Simulation summary

[HSE06] Ca2O4Zr [Pbam]: lattice thermal conductivity in HSE06 at 300 K in the best direction = 12.89 W/(m K)